| Formula | Symmetry | Case | Theory | Calculated band gap [eV] |
|---|---|---|---|---|
| triclinic Fe4Sb4Se3S | P1, No. 1 | at 10 GPa | HSE06 | 1.27 |
| cubic CaCoZn3 intermetallic | Pm-3m, No. 221 | at 15 GPa | mBEEF | 0.00 |